When the (110) surface of La2InGe in Amm2 (9.4 Å film) is calculated with r²SCAN, the density of states within about 0.2 eV of the Fermi level is 0.798 states/eV per atom.